Computed values

Crystal	Space group	Case	Method	Remark	Result
Mg₂CaTe₃	#12	-	DFT (r2SCAN)	-	average volume per atom 28.3 Å^3/atom
InY₃N	#221	(001) in-plane biaxial strain of +1.5%	DFT (PBEsol)	-	N(E) within ~0.2 eV of E_F 0.393 states/eV per atom; directionally averaged bare plasma frequency 3.096 eV; in-plane Drude plasma frequency 3.123 eV; unscreened plasma frequency along c 3.041 eV; directionally averaged resistivity–mean free path product 23.13 10⁻¹⁶ Ω m²; product of resistivity and electron mean free path in the ab plane 22.72 10⁻¹⁶ Ω m²
AgGeP	#160	-	DFT (PBEsol)	-	bulk elastic modulus 66 GPa
MgAgSr₂	#38	-	PBEsol+SOC	-	N(E) within ~0.2 eV of E_F 0.725 states/eV per atom
ordered NbAs₀.₁₂₅P₀.₈₇₅	#35	(010) in-plane biaxial strain of -0.8%	MACE-MPA-0 (machine-learned potential)	without LO-TO splitting	highest Γ-point phonon frequency 298 1/cm
Mg₂CaH₆	#123	(110) in-plane biaxial strain of +0.8%	DFT (r2SCAN)	-	calculated lowest direct bandgap 2.888 eV
Se₂S	#5	(010) biaxial strain, ε_∥ = +2.4%, ε_⊥ = 0	rev-vdW-DF2	-	calculated bandgap energy 0.77 eV
CsInBiH	P3m1	-	SCAN0	doubtful	calculated lowest direct bandgap 1.061 eV